Calculations on Ag_{Si} in 4H-SiC [P63mc, No. 186] (4H polytype, charge 0, spin 3/2, on the hexagonal site of Si, about C3v symmetry, nucleus: Si with 4 C at 1.88 to 1.89 Å, 6.18 Å from the atom with the most spin, mean of 3 alike) with hybrid DFT (HSE06) (remark: the isotropic part lacks core polarization) yield a ²⁹Si isotropic hf coupling (A_xx + A_yy + A_zz)/3 of -0.83 MHz and a ²⁹Si anisotropic HFCC A_aniso (A∥ = A_iso + 2A_aniso) of -0.30 MHz.